DFT results

atomic Cl adsorbed on bare Cu(110), coverage 0.93 per nm² | RPBE | shortest bond from adsorbate Cl to surface Cu 2.30 Å